Computed values

Calculations on an O vacancy in a stack of orthorhombic Hf0.5Zr0.5O2 between TiN(111) electrodes (host: orthorhombic Hf0.5Zr0.5O2, site coordination: 2 Hf + 1 Zr, distance from electrode surface plane: 3.6 Å at interface 2, density: 6.3×10¹³ cm⁻²) with LAK (remark: one site in one model) yield a ΔN_Bader of the electrode due to the defect (positive for electrons gained) of 0.02.